First-principles data

According to r2SCAN, Ta4NiP in P4/nbm (partner: Cu(111)) has a r2SCAN work of adhesion to Cu(111) of 3.56 J m⁻² and a r2SCAN wetting ratio with Cu(111) of 1.14.